Crystal & Theory & % of total integrated Raman intensity in the dominant peak \\
\hline
hexagonal Dy2O3 & r2SCAN meta-GGA & 43 \\